DFT results

Task: estimate the DFT-PBE result for δ-TaNi<sub>3</sub> (+1.5% strain along [001], no Poisson relaxation).
Answer: avg. NN distance r<sub>NN</sub> 2.553 Å, shortest bond length from Ta to its first coordination sphere 2.561 Å and longest center-to-vertex distance in the Ta coordination polyhedron 2.674 Å

Q: What does DFT-PBEsol give for ordered CsPbCl<sub>2.5</sub>Br<sub>0.5</sub> (Cmmm) (strained +1.5% in shear between [010] and [100])?
A: The avg. NN distance r<sub>NN</sub> is 2.983 Å, the shortest bond length from Cl to its first coordination sphere is 2.812 Å and the longest center-to-vertex distance in the Cl coordination polyhedron is 2.835 Å.

Task: estimate the DFT-PBE result for SiGe (Pmma) (+3.6% shear strain between [010] and [100]).
Answer: avg. NN distance r<sub>NN</sub> 2.406 Å, shortest bond length from Ge to its first coordination sphere 2.426 Å and longest center-to-vertex distance in the Ge coordination polyhedron 2.468 Å

Q: What does DFT-PBEsol give for ordered Sc<sub>0.25</sub>Ga<sub>0.5</sub>Al<sub>0.25</sub>N (Cmmm) (in the unit cell of ScIn<sub>2</sub>AlN<sub>4</sub>)?
A: The avg. NN distance r<sub>NN</sub> is 2.193 Å and the average of the 6 shortest interatomic distances from the Ga site is 2.244 Å.

Task: estimate the DFT-PBE result for orthorhombic barium titanate (in the unit cell of PbTiO<sub>3</sub>).
Answer: avg. NN distance r<sub>NN</sub> 2.060 Å and average of the 5 shortest interatomic distances from the Ba site 2.777 Å

Q: What does DFT (LDA) give for Mn<sub>3</sub>CoNi<sub>8</sub> (P4/mmm) (strained +1.12% in shear between [001] and [100])?
A: The avg. NN distance r<sub>NN</sub> is 2.425 Å, the shortest bond length from Mn to its first coordination sphere is 2.421 Å and the longest center-to-vertex distance in the Mn coordination polyhedron is 2.464 Å.

Q: What does PBE+D3(BJ) give for Tl<sub>2</sub>SbBi (P4/mmm) (in the unit cell of In<sub>2</sub>SbBi)?
A: The avg. NN distance r<sub>NN</sub> is 3.425 Å and the average of the 12 shortest interatomic distances from the Tl site is 3.431 Å.

Q: What does PBE+D3(BJ) give for Bi<sub>2</sub>SbSe<sub>3</sub> (P3m1) (in the unit cell of Bi<sub>2</sub>SbTe<sub>3</sub>)?
A: The avg. NN distance r<sub>NN</sub> is 2.957 Å and the average distance from the Se site to its first coordination shell is 2.996 Å.

Q: What does DFT (r2SCAN) give for A15 Mo<sub>3</sub>Al (Pm-3n) ((001) biaxial strain, ε<sub>∥</sub> = +2.4%, ε<sub>⊥</sub> = 0)?
A: The avg. NN distance r<sub>NN</sub> is 2.578 Å, the shortest bond length from Al to its first coordination sphere is 2.782 Å and the longest center-to-vertex distance in the Al coordination polyhedron is 2.832 Å.

Q: What does PBE+D3(BJ) give for ordered ZrS<sub>0.5</sub>Se<sub>0.5</sub>Te (P3m1) (strained +6.75% in shear between [11-20] and [1-100])?
A: The avg. NN distance r<sub>NN</sub> is 2.689 Å, the shortest bond length from Te to its first coordination sphere is 2.866 Å and the longest center-to-vertex distance in the Te coordination polyhedron is 2.954 Å.

Task: estimate the DFT-PBE result for ordered Mg<sub>0.5</sub>Zn<sub>0.5</sub>TiO<sub>3</sub> (R3) (in the unit cell of MgZnHf<sub>2</sub>O<sub>6</sub>).
Answer: avg. NN distance r<sub>NN</sub> 1.925 Å and average of the 6 shortest interatomic distances from the Ti site 2.093 Å

Task: estimate the DFT (r2SCAN) result for fluorite calcium fluoride (+1.5% strain along [110], no Poisson relaxation).
Answer: avg. NN distance r<sub>NN</sub> 2.364 Å, shortest bond length from Ca to its first coordination sphere 2.364 Å and longest center-to-vertex distance in the Ca coordination polyhedron 2.381 Å

Q: What does DFT-PBE give for Ta2MoN3 (P-6) (on the lattice of Ta2NbN3)?
A: The avg. NN distance r<sub>NN</sub> is 2.086 Å and the average of the 6 shortest interatomic distances from the Mo site is 2.187 Å.

Task: estimate the DFT-PBEsol result for LaMnZn<sub>2</sub> (P4/mmm) ((001) biaxial strain, ε<sub>∥</sub> = -2.25%, ε<sub>⊥</sub> = 0).
Answer: avg. NN distance r<sub>NN</sub> 2.719 Å, shortest bond length from Zn to its first coordination sphere 2.580 Å and longest center-to-vertex distance in the Zn coordination polyhedron 2.641 Å

Q: What does DFT (LDA) give for S<sub>2</sub>SiO<sub>6</sub> (P2<sub>1</sub>/c) (in the unit cell of Se<sub>2</sub>SiO<sub>6</sub>)?
A: The avg. NN distance r<sub>NN</sub> is 1.576 Å and the average of the 3 shortest interatomic distances from the S site is 1.553 Å.

Q: What does DFT-PBE give for Na2TaBiO6 (P4/mmm) (+2% uniaxial strain along [100], other dimensions held)?
A: The avg. NN distance r<sub>NN</sub> is 2.175 Å, the shortest bond length from Bi to its first coordination sphere is 2.040 Å and the longest center-to-vertex distance in the Bi coordination polyhedron is 2.136 Å.